Calculated properties

Compound & Space group & Method & ΔH_mix relative to GaN (F-43m) and InN (F-43m) [meV atom⁻¹] \\
\hline
ordered In0.5Ga0.5N & P-4m2 & SCAN+rVV10 & 50.51 \\